Simulation summary

cubic IrW7 (Pm-3, cubic)
functional: PBEsol
lowest optical phonon at the zone centre (negative if imaginary): 99.72 cm⁻¹
electron-phonon coupling constant λ: 0.705
electrons' mean free path at 300 K: 3.728 nm